Crystal, Symmetry, Method, Lattice thermal conductivity estimated with the Slack equation at 300 K [W/mK]
Ca2VN3, C2/c, Slack's formula on r²SCAN's elastic constants, 5.5